DFT results

When an In atom (bonded to 4 O at 2.04 to 2.11 Å; 1.4 Å from the defect's centre; at the interface) at an O vacancy with added 2 H (charge +2; 1.1 Å into the amorphous SiO2 from the interface) in a stack of SiO$_2$ on InGaZnO$_4$ (both amorphous, model 2) is calculated with hybrid DFT (HSE06) (remark: one small model of the interface), the intrinsic-atomic-orbital (IAO) charge of In (ground state) is 1.24 e.